Computed values

Q: What does HSE06+SOC give for SiTe (silicon monotelluride) in Cmc2$_{1}$?
A: The Seebeck tensor component S$_{aa}$ at 600 K without doping is -597 μV K⁻¹, the Seebeck tensor component S$_{aa}$ at 900 K without doping is -402 μV K⁻¹, the S$_{b}$ (undoped, 600 K) is -345 μV K⁻¹, the S$_{b}$ (undoped, 900 K) is -216 μV K⁻¹, the S$_{c}$ (undoped, 600 K) is -310 μV K⁻¹ and the S$_{c}$ (undoped, 900 K) is -217 μV K⁻¹.